Simulation summary

| Crystal | Symmetry | Case | Functional | Result |
|---|---|---|---|---|
| Ga2CuAgO4 | P-6m2, no. 187 | - | r²SCAN | shear modulus (Hill average) 57.51 GPa; Young's modulus (Hill average) 155.0 GPa; elastic constant C11 264.8 GPa; elastic constant C12 93.91 GPa; elastic constant C13 92.72 GPa |
| AgCuTeO4 | I-4, no. 82 | - | rVV10 | shear modulus (Hill average) 8.50 GPa; Young's modulus (Hill average) 24.02 GPa; elastic constant C11 110.6 GPa; elastic constant C12 67.78 GPa; elastic constant C13 35.51 GPa; elastic constant C33 33.88 GPa |
| C2H6IN | Pbca, no. 61 | - | rVV10 | shear modulus (Hill average) 2.95 GPa; Young's modulus (Hill average) 7.91 GPa; Poisson's ratio (Hill average) 0.341 |
| TaSiC2 | P-4m2, no. 115 | - | PET-MAD-S 1.6 (machine-learned potential) | shear modulus (Hill average) 85.84 GPa; Young's modulus (Hill average) 226.4 GPa; elastic constant C11 365.6 GPa; elastic constant C12 95.36 GPa; elastic constant C13 159.3 GPa; elastic constant C33 312.3 GPa |
| Ag2HgSiSe2Te2 | Cm, no. 8 | Cm order with 58% unlike pairs | PET-MAD-S 1.6 (machine-learned potential) | shear modulus (Hill average) 13.53 GPa; Young's modulus (Hill average) 36.78 GPa; highest zone-centre vibration of the computed cell 383.6 cm⁻¹; energy relative to the Fmm2 order -1.131 meV/atom; Poisson's ratio (Hill average) 0.360; longitudinal speed of sound in a polycrystal 3.150 km/s |
| Ca2SnBiO6 | R3 | - | MACE-MPA-0 (machine-learned potential) | shear modulus (Hill average) 53.51 GPa; Young's modulus (Hill average) 139.2 GPa; elastic constant C11 206.6 GPa; elastic constant C12 99.48 GPa; elastic constant C13 76.97 GPa; elastic constant C33 148.3 GPa |
| TaFeSb | P63mc, no. 186 | - | SevenNet-0 (machine-learned potential) | shear modulus (Hill average) 35.56 GPa; Young's modulus (Hill average) 98.90 GPa; elastic constant C11 204.5 GPa; elastic constant C12 144.7 GPa; elastic constant C13 112.9 GPa; elastic constant C33 210.3 GPa |
| Ga5Al2As4Sb3 | R3m, no. 160 | - | PET-OMAD-S (machine-learned potential) | shear modulus (Hill average) 32.04 GPa; Young's modulus (Hill average) 80.78 GPa; elastic constant C11 102.2 GPa; elastic constant C12 34.13 GPa; elastic constant C13 29.83 GPa; elastic constant C33 114.5 GPa |